{"formula": "tetragonal Y₄ScSe₄", "sg": "I4/m, tetragonal", "xc": "r2SCAN meta-GGA", "magnetization M [Bohr magnetons per atom]": 0.00}
{"formula": "NiMnO2(OH)", "sg": "Cmc21", "xc": "r²SCAN+U", "magnetization M [Bohr magnetons per atom]": 0.00}
{"formula": "cubic LiCr₂S₄", "sg": "Fd-3m, cubic", "xc": "r2SCAN meta-GGA", "magnetization M [Bohr magnetons per atom]": 0.71}
{"formula": "Rb4BaPu3O12", "sg": "Im-3m", "xc": "r2SCAN meta-GGA", "magnetization M [Bohr magnetons per atom]": 0.30}